First-principles data

Task: estimate the r2SCAN+rVV10 result for the (001) surface of Ba3 Pd2 Sb4 (space group C2/m) (Sb-terminated, with Ba beneath).
Answer: surface energy 0.73 J/m^2

Task: estimate the r²SCAN result for a disordered solid solution of Ru0.25Ti0.75O2 (space group P4_2/mnm).
Answer: enthalpy of mixing 24.2 meV/atom, mixing enthalpy interaction parameter 0.388 eV per shared site, mass density 4.92 g/cm3 and volume in excess of the Vegard's law prediction 0.6 %